First-principles data

[HSE06+D3] GaSi3Se in R3m, No. 160: calculated energy gap = 1.3 eV
[r2SCAN] CsHf2N3 in P63/mmc, No. 194: total magnetic moment per atom = 0.0 Bohr magnetons per atom
[PBEsol] TiV5W3Ag in P4/nmm: shear elastic modulus = 48 GPa, elastic modulus (E) = 133 GPa
[r2SCAN] (11-20) wurtzite copper monoiodide surface: γ_surf = 0.1 J/m^2
[r2SCAN] (111) FeSi-type ruthenium monosilicide surface (remark: may be polar): γ_surf = 2.5 J/m^2
[r²SCAN with spin-orbit coupling] K8Tl3Ta2O6F9 in I4mm, No. 107: CB-edge spin splitting Δc from r2SCAN = 0.000 meV, r2SCAN k-linear spin-splitting coefficient at the CBM = 0.00 eV Å, relative weight of the Rashba component in the r2SCAN conduction-band-edge spin texture = 0.00 %, r2SCAN VBM valley splitting = 0.000 meV
[r2SCAN] Ga2Al7 in P4/mmm, No. 123: V/N = 16 Å^3/atom
[r2SCAN] GaCrSiO5 in Pnnm, No. 58: V/N = 12 Å^3/atom